Simulation summary

crystal, symmetry, system, method, result
Sr6Mg2Sb2Te5, R-3m, -, r²SCAN+rVV10, formation energy -1.67 eV/atom
NbMoAs2S4, P-1, -, r2SCAN, ρ_calc 4.59 g cm⁻³; energy above the convex hull of competing phases 20 meV atom⁻¹; cohesive energy 4.50 eV/atom; DOS at EF 0.34 per eV per atom
Nb3I6F, Cmce, -, r²SCAN+rVV10, cell volume per atom 33.9 Å3/atom
Hf6Zr8Pd7, I4/mmm, -, PBEsol, cell volume per atom 19.1 Å3/atom
Sr2Nb5O9(001) surface, P4/mmm, slab: large, RPBE, H adsorption energy (RPBE) -0.79 eV
Ni45IrTe32(001) surface, Pm, -, r2SCAN, γ_surf 0.26 J/m2
BaAg2SiSe4, I222, -, DD-RSH-CAM with spin-orbit coupling, calculated excess of the smallest direct bandgap over the fundamental bandgap at the DD-RSH-CAM level 0.13 eV
CuGa2Ge4O12, C2, -, r²SCAN+U+rVV10, cell volume per atom 12.1 Å3/atom
Ga4Hf3O12, C2/m, -, r2SCAN, ρ_calc 7.29 g cm⁻³; energy above the convex hull of competing phases 47 meV atom⁻¹; cohesive energy 6.25 eV/atom
LiMgNiZn3, R3m, -, HSE06, calculated band gap 0.00 eV
TlAgSe2, Pna21, neutral silver vacancy (V(Ag)), r²SCAN+rVV10, change in net magnetic moment per vacancy 0.00 Bohr magnetons
Hf4TaC5, R-3m, -, r2SCAN, B0 264 GPa
Hf3B2Te, P-3m1, -, r2SCAN, ρ_calc 11.02 g cm⁻³; cohesive energy 6.35 eV/atom; DOS at EF 0.224 per eV per atom
Pd3Pb3Bi4(110) surface, I4/m, -, r²SCAN+rVV10, γ_surf 0.69 J/m2
LaTaO4, P2/c, -, evGW0 from r²SCAN, lowest direct quasiparticle bandgap at the evGW₀ level 6.94 eV
Al3TaO7, P-1, -, HSE06, calculated band gap 5.20 eV